| Formula | Space group | Case | Method | Result |
|---|---|---|---|---|
| Mn8Ge | I4/mmm | -0.8% biaxial strain in the (001) plane | PET-OMat-S (machine-learned potential) | elastic strain energy 0.798 meV/atom; mean in-plane normal stress in the tension-positive convention -1.521 GPa |
| monoclinic Ni7PdAl4 | Pm | - | rMS-RPBEl | calculated band gap 0.00 eV |
| rhombohedral RbLuO2 | R-3m | - | PBEsol | static dielectric constant 15.5 |
| Ta5Ti3 | Im-3m | on the lattice of Ta5W3 | optB86b-vdW | density of states within about 0.2 eV of the Fermi energy 1.744 states/eV per atom |
| trigonal SnHg2STe2 | P-3m1 | - | HSE06 | calculated band gap 0.00 eV |
| GaAl2P3 | P3m1 | -1.6% uniaxial strain along [0001] | r2SCAN | strain averaged over the two transverse directions 0.322 % |
| orthorhombic Nb2FeIr3 | Cmmm | - | PBEsol+DMFT | maximum dynamically screened moment of a d shell in the paramagnetic state 0.625 μB; largest equal-time local magnetic moment of any d shell 1.948 μB; m*/m_band 1.424 |
| rhombohedral Na3Ag3As2 | R-3m | [1-100] axis strained uniaxially by +2.4% | PET-OMAD-S (machine-learned potential) | atomic volume 22.8 Å^3/atom |